rhodium silicide (P213), self-supporting film (orientation (111), thickness 0.54 nm), thickness: 8 atomic layers, surfaces: nonequivalent, top termination: Rh, cut 0.81 Å above the next Si layer / r2SCAN meta-GGA / geometry-optimised interlayer separation (layers 1 and 2 from the top) 0.546 angstrom / geometry-optimised interlayer separation (layers 2 and 3 from the top) 0.755 angstrom / geometry-optimised interlayer separation (layers 3 and 4 from the top) 0.983 angstrom
iridium (Fm-3m), self-supporting film (orientation (111), thickness 1.33 nm), 6 ML thick / r2SCAN meta-GGA / geometry-optimised interlayer separation (layers 1 and 2 from the top) 2.175 angstrom / geometry-optimised interlayer separation (layers 2 and 3 from the top) 2.211 angstrom / geometry-optimised interlayer separation (layers 3 and 4 from the top) 2.242 angstrom
Rh (Fm-3m), free-standing 1.1 nm thick (111) film, 5 atomic layers, with 8 H atoms/nm² adsorbed in an ordered layer on the top face / r2SCAN meta-GGA (remark: magnetic here, unlike the bulk, perhaps spuriously) / geometry-optimised interlayer separation (layers 1 and 2 from the top) 2.187 angstrom / geometry-optimised interlayer separation (layers 2 and 3 from the top) 2.193 angstrom / geometry-optimised interlayer separation (layers 3 and 4 from the top) 2.187 angstrom
cobalt aluminide (Pm-3m), self-supporting film (orientation (110), thickness 0.8 nm), 4-atomic-layer slab, ordered F adsorption on the top side at a coverage of 8.9 × 10¹⁴ atoms/cm² / GGA-PBEsol / geometry-optimised interlayer separation (layers 1 and 2 from the top) 1.998 angstrom / geometry-optimised interlayer separation (layers 2 and 3 from the top) 1.993 angstrom / geometry-optimised interlayer separation (layers 3 and 4 from the top) 2.012 angstrom
copper dialuminide (I4/mcm), self-supporting film (orientation (110), thickness 1.84 nm), atomic layers: 17, termination: Al on both faces, as-cut spacing to next Al layer: 1.35 Å, adsorbate: ordered O on top face, coverage: 4.9 atoms/nm² / r2SCAN meta-GGA / geometry-optimised interlayer separation (layers 1 and 2 from the top) 1.539 angstrom / geometry-optimised interlayer separation (layers 2 and 3 from the top) 0.754 angstrom / geometry-optimised interlayer separation (layers 3 and 4 from the top) 0.889 angstrom
nickel monoaluminide (Pm-3m), self-supporting film (orientation (100), thickness 1.29 nm), 9 atomic layers, Al-terminated on both sides, ordered N adlayer of 6.1 atoms/nm² on the top surface / r2SCAN meta-GGA / geometry-optimised interlayer separation (layers 1 and 2 from the top) 1.492 angstrom / geometry-optimised interlayer separation (layers 2 and 3 from the top) 1.413 angstrom / geometry-optimised interlayer separation (layers 3 and 4 from the top) 1.410 angstrom
scandium trialuminide (Pm-3m), self-supporting film (orientation (100), thickness 1.02 nm), 5 atomic layers, Al-terminated on both sides, ordered Cl adlayer of 6 atoms/nm² on the top surface / r2SCAN meta-GGA / geometry-optimised interlayer separation (layers 1 and 2 from the top) 1.956 angstrom / geometry-optimised interlayer separation (layers 2 and 3 from the top) 2.035 angstrom / geometry-optimised interlayer separation (layers 3 and 4 from the top) 2.051 angstrom
W (Im-3m), free-standing 0.48 nm thick (100) film, 3 atomic layers / r2SCAN meta-GGA (remark: magnetic here, unlike the bulk, perhaps spuriously) / geometry-optimised interlayer separation (layers 1 and 2 from the top) 1.431 angstrom / geometry-optimised interlayer separation (layers 2 and 3 from the top) 1.431 angstrom